Computed values

Q: What does DFT (r2SCAN) give for cadmium cyanamide (R3̄m, rhombohedral) (-1.5% biaxial strain in the (11-20) plane)?
A: The calculated Eg is 2.72 eV.

Q: What does DD-RSH-CAM give for KCuCl2 (I-42d) (+1.5% biaxial strain in the (001) plane, other dimensions held)?
A: The calculated Eg is 5.24 eV.

Task: estimate the DFT (LDA) result for InGaBSb₃ (Imm2, orthorhombic).
Answer: calculated Eg 0.00 eV

Task: estimate the SOGGA result for Ca₆Mg₂O (Fm3̄m, cubic).
Answer: calculated Eg 0.00 eV